MgBiO₃ (#146) by r2SCAN => ν of the strongest IR band 317 cm⁻¹, highest infrared intensity among the vibrational modes 618 km/mol, total infrared intensity 3988 km/mol, highest longitudinal-optic (LO) polar mode frequency 612 cm⁻¹
RhAs₂ (#14) by r2SCAN => ν of the strongest IR band 236 cm⁻¹, highest infrared intensity among the vibrational modes 390 km/mol, total infrared intensity 1186 km/mol, highest longitudinal-optic (LO) polar mode frequency 298 cm⁻¹
Fe₂GeO₅ (#2) by r2SCAN+U and HSE06 => ν of the strongest IR band 724 cm⁻¹, highest infrared intensity among the vibrational modes 578 km/mol, total infrared intensity 7281 km/mol, highest longitudinal-optic (LO) polar mode frequency 851 cm⁻¹
SmRbSe₂ (#166) by r2SCAN+rVV10 and r2SCAN => ν of the strongest IR band 123 cm⁻¹, highest infrared intensity among the vibrational modes 649 km/mol, total infrared intensity 793 km/mol, highest longitudinal-optic (LO) polar mode frequency 200 cm⁻¹
IrMnTiGe (#216) by r2SCAN => ν of the strongest IR band 265 cm⁻¹, highest infrared intensity among the vibrational modes 3261 km/mol, total infrared intensity 4576 km/mol, highest longitudinal-optic (LO) polar mode frequency 346 cm⁻¹
CoNaRb₂F₆ (#71) by r2SCAN+U and HSE06 => ν of the strongest IR band 467 cm⁻¹, highest infrared intensity among the vibrational modes 365 km/mol, total infrared intensity 1934 km/mol, highest longitudinal-optic (LO) polar mode frequency 549 cm⁻¹
BaBiO2F (P21/m) by r2SCAN => ν of the strongest IR band 222 cm⁻¹, highest infrared intensity among the vibrational modes 1242 km/mol, total infrared intensity 2816 km/mol, highest longitudinal-optic (LO) polar mode frequency 635 cm⁻¹
Zr2RuPtBi2 (I-42d) by r2SCAN => ν of the strongest IR band 203 cm⁻¹, highest infrared intensity among the vibrational modes 1043 km/mol, total infrared intensity 2123 km/mol, highest longitudinal-optic (LO) polar mode frequency 230 cm⁻¹